Calculated properties

Within r2SCAN+U, ScZrMoO6 [P42nm] is found to have a per-atom electron population of the occupied O(2p) states of 4.9 and a mean energy of the filled oxygen 2p states measured from the valence band edge of -3.25 eV.
Within r2SCAN, Pd$_6$Cu$_5$In [Cmmm] is found to have a bulk elastic modulus of 167 GPa.
Within r2SCAN, PtAuSb [C2/m] is found to have an avg. Bader vol. (Pt) of 19.6 Å^3, an avg. Bader vol. (Au) of 21.1 Å^3 and an avg. Bader vol. (Sb) of 19.6 Å^3.
CsCdAuS$_2$ [Cmme] was studied in r2SCAN+rVV10, where its computed slope of the minimum direct gap vs. ln(V/V$_0$) equals 2.18 eV and its incompressibility K equals 25.8 GPa.